CsAuS3 (No. 15) was studied in r²SCAN+rVV10, where its modulus of the gold nuclear quadrupole coupling e²Qq/h equals 741 MHz and its Au NQR frequency ν_NQR (highest line) equals 372 MHz. Ti3Co2Au (No. 123) was studied in r2SCAN, where its modulus of the gold nuclear quadrupole coupling e²Qq/h equals 152 MHz and its Au NQR frequency ν_NQR (highest line) equals 75.9 MHz. Within r2SCAN, LaIr2P (P6222) is found to have a modulus of the iridium nuclear quadrupole coupling e²Qq/h of 592 MHz and an Ir NQR frequency ν_NQR (highest line) of 302 MHz. Ti4MnIr (P4/mmm) was studied in r2SCAN, where its modulus of the iridium nuclear quadrupole coupling e²Qq/h equals 247 MHz and its Ir NQR frequency ν_NQR (highest line) equals 123 MHz. Within r2SCAN, Sc3HfIr4 (I4/mmm) is found to have a modulus of the iridium nuclear quadrupole coupling e²Qq/h of 124 MHz and an Ir NQR frequency ν_NQR (highest line) of 62.4 MHz. Within r2SCAN, Ca2IrGa3 (No. 166) is found to have a modulus of the iridium nuclear quadrupole coupling e²Qq/h of 61.9 MHz and an Ir NQR frequency ν_NQR (highest line) of 31.0 MHz. Within r2SCAN, BaIrZn2Sn (No. 123) is found to have a modulus of the iridium nuclear quadrupole coupling e²Qq/h of 145 MHz and an Ir NQR frequency ν_NQR (highest line) of 72.5 MHz. LaAuBi2 (I4/mmm) was studied in r²SCAN+rVV10, where its modulus of the gold nuclear quadrupole coupling e²Qq/h equals 48.9 MHz and its Au NQR frequency ν_NQR (highest line) equals 24.4 MHz. BaOsO5 (No. 44) was studied in r2SCAN, where its modulus of the osmium nuclear quadrupole coupling e²Qq/h equals 1161 MHz and its Os NQR frequency ν_NQR (highest line) equals 581 MHz. Within r2SCAN, Sc2IrZn (No. 123) is found to have a modulus of the iridium nuclear quadrupole coupling e²Qq/h of 136 MHz and an Ir NQR frequency ν_NQR (highest line) of 68.2 MHz. Within r²SCAN+rVV10, C12H18ClIrO (P-1) is found to have a modulus of the oxygen nuclear quadrupole coupling e²Qq/h of 0.634 MHz and an O NQR frequency ν_NQR (highest line) of 0.190 MHz. Within r2SCAN, LaAuO3 (Pbcm) is found to have a modulus of the gold nuclear quadrupole coupling e²Qq/h of 265 MHz and an Au NQR frequency ν_NQR (highest line) of 132 MHz. KOsF8 (No. 129) was studied in r2SCAN, where its modulus of the osmium nuclear quadrupole coupling e²Qq/h equals 403 MHz and its Os NQR frequency ν_NQR (highest line) equals 201 MHz. CaIrZnGe (No. 160) was studied in r2SCAN, where its modulus of the iridium nuclear quadrupole coupling e²Qq/h equals 419 MHz and its Ir NQR frequency ν_NQR (highest line) equals 209 MHz. SrIr4Si3 (No. 123) was studied in r2SCAN, where its modulus of the iridium nuclear quadrupole coupling e²Qq/h equals 119 MHz and its Ir NQR frequency ν_NQR (highest line) equals 59.7 MHz. MoPd5Au2 (No. 139) was studied in r2SCAN, where its modulus of the gold nuclear quadrupole coupling e²Qq/h equals 26.0 MHz and its Au NQR frequency ν_NQR (highest line) equals 13.0 MHz.